First-principles data

compound & space group & system & theory & electron affinity χ [eV] \\
\hline
BaSr2O3 & Immm & (100) surface, 3.7 Å film & HISS & 0.89 \\